Calculated properties

ferroelectric LiNbO3 (R3c), Ga on Nb's site by r2SCAN => distance between Ga and its nearest neighbor O in the +4 charge state 1.76 Å, displacement of Ga from the lattice site in charge state +4 1.18 Å, distance between Ga and its nearest neighbor O in the +3 charge state 1.78 Å, displacement of Ga from the lattice site in charge state +3 0.93 Å, distance between Ga and its nearest neighbor O in the +2 charge state 1.81 Å, displacement of Ga from the lattice site in charge state +2 0.66 Å